According to r2SCAN meta-GGA, a S_{O} center in delafossite CuInO2 (1 in 14) has a lattice parameter a of 3.341 angstrom, a cell parameter along the c axis of 17.59 angstrom, an average distance from the dopant site to its nearest neighbor of 2.015 angstrom and a relative variation of the volume per atom of 3.707 %.

At the DFT-LDA level, a Cu_{Pd} center in cubic SrPd4In (F-43m) (1 in 16) shows an average DOS within approximately ±0.4 eV of the Fermi level of 0.424 states/eV per atom.

At the vdW-DF3-opt1 level, P substituting for Se (3-fold site) in Pt4CuSe8 (R-3m) (1 in 16) shows an average DOS within approximately ±0.4 eV of the Fermi level of 0.299 states/eV per atom.

At the DFT (PBEsol) level, an O_{i}× center in tetragonal Ca2Au3Ga4Al (P-4m2) (30-atom cell, from the pure elements) shows a formation energy E_f of -3.13 eV.

According to PET-OMat-S (machine-learned potential), a (010)-oriented monoclinic Ba2ThAg2Se5 surface (C2/m) (6.5 Å film) has a surface energy per unit area of 0.61 J/m^2.

According to r2SCAN meta-GGA, a (110)-oriented cubic HgSnBi2 surface (Fm-3m) (13.5 Å film) (remark: doubtful) has an average DOS within approximately ±0.2 eV of the Fermi level of 0.415 states/eV per atom.

At the TASK level, a neutral Mo-on-In antisite in In2SnMoO8 (Cmmm) (24-atom cell) shows a net spin magnetization integrated over the cell of 1 μ_B and a largest local spin magnetic moment μ_spin of 0.974 μ_B.

According to r2SCAN+D3(BJ)-ATM, orthorhombic HfRuSi (Pnma) has an average DOS within approximately ±0.4 eV of the Fermi level of 0.366 states/eV per atom.

At the r2SCAN meta-GGA level, HgAuCu4Sb2S8 (Amm2) shows a mean Hg–neighbor distance (4 nearest neighbors) of 2.572 angstrom.

According to HSE06 hybrid DFT, rhombohedral Au3Sb2 (R-3m) has a calculated E_g of 0.00 eV.

According to DFT (PBEsol), a neutral Hg interstitial in Hg2SSe (I-42d) (32-atom cell, from the pure elements) has a formation energy E_f of 1.71 eV.

At the HSE12s level, a (110) film of TaNbVW (about 11 Å thick, with Hf for the outermost Nb) shows an average DOS within approximately ±0.2 eV of the Fermi level of 1.077 states/eV per atom.

According to r2SCAN+SOC, a neutral Lu vacancy in Lu4Ru7Ge6 (Im-3m) (34-atom cell, from the pure elements) (remark: doubtful: it includes the strain energy of another functional's geometry) has a formation energy E_f of 4.69 eV.

At the HSE06 hybrid DFT level, a (11-20)-oriented trigonal Sr2NiCu3Si2 surface (P3m1) (8.1 Å film) shows a work function φ of 3.29 eV.

At the HSEsol level, a (11-20)-oriented hexagonal YbHgSn surface (P6_3mc) (7.2 Å film) (remark: doubtful) shows a calculated lowest direct bandgap of 0.293 eV.

At the DFT-LDA level, a V_{S}× center in orthorhombic FeS2 (24-atom cell, Fe-rich) shows a formation energy E_f of 2.59 eV.

According to r2SCAN0, orthorhombic VAl4O7 (Cmcm) (remark: doubtful) has a calculated widest DOS gap near the Fermi level E_F of 3.594 eV.

According to HSE06 hybrid DFT, a Cd_{In} center (site 3 of 3) in triclinic In6AlPSb6 (P1) (1 in 12) (remark: doubtful: the cell isn't fully relaxed) has an energy of substitution of 0.77 eV.

According to DD-RSH-CAM, BPSe4 (I-4) has a calculated widest DOS gap near the Fermi level E_F of 2.141 eV and a calculated occupied-unoccupied gap of 2.141 eV.

At the r2SCAN meta-GGA level, MgCd5S2Se4 (Cm) shows an average volume per atom of 27.2 Å³ per atom.

According to DFT (PBEsol), a (111)-oriented cubic PuRh3 surface (Pm-3m) (4.5 Å film) has a calculated E_g of 0.00 eV. In the lab, bulk PuRh3 (AuCu3 type, Pm-3m) shows a band gap of 0 eV (metallic, no gap).

At the r2SCAN meta-GGA level, a H_{i}× center in tetragonal Nb5Pd2 (I4/mmm) (35-atom cell, Nb-rich) shows a formation energy E_f of -0.36 eV.

According to DD-PBE0, an Au_{S}× center (site 3 of 4) in triclinic AuAsS4 (P-1) (36-atom cell) has a calculated occupied-unoccupied gap of 1.119 eV, a net spin magnetization integrated over the cell of 1 μ_B and a largest local spin magnetic moment μ_spin of 0.217 μ_B.

According to HSE06 hybrid DFT, a (11-20)-oriented ilmenite ZnSnO3 surface (8.0 Å film) has an electron affinity of 4.94 eV.

At the r2SCAN+rVV10 level, a (010)-oriented orthorhombic MoInO4 surface (Cmmm) (13.6 Å film) shows a work function φ of 4.94 eV.

At the DFT (PBEsol) level, a (0001) film of Ca (about 13 Å thick) shows a lattice parameter a of 3.841 angstrom, a nearest-neighbor distance averaged over all atoms of 3.825 angstrom and a thickness between the outermost atoms of 9.449 angstrom.

At the OFR2 level, Sr7Ag3 (P63mc) shows an average DOS within approximately ±0.4 eV of the Fermi level of 0.907 states/eV per atom.

According to DFT (PBEsol), orthorhombic HfTi2Co2Li3 (Ama2) has a heat of formation of -0.02 eV per atom.

At the DD-r2SCANH level, K2LiAs (Cmcm) shows a calculated widest DOS gap near the Fermi level E_F of 1.931 eV and a calculated occupied-unoccupied gap of 1.931 eV.

At the DFT (PBEsol) level, the (001) surface of MgNi4As2 (P42/mnm) (3.7 Å film) shows an average DOS within approximately ±0.2 eV of the Fermi level of 1.029 states/eV per atom.

At the r2SCAN meta-GGA level, a (100)-oriented tetragonal MoNi2Si2 surface (P4/mbm) (10.1 Å film) shows a surface energy per unit area of 2.39 J/m^2.

At the r2SCAN meta-GGA level, a Mo_{Hg} center in cinnabar-type HgTe (1 in 12) shows a lattice parameter a of 4.502 angstrom, a cell parameter along the c axis of 10.69 angstrom, a mean dopant–neighbour distance over the 2 closest atoms of 2.793 angstrom and a relative variation of the volume per atom of -2.736 %.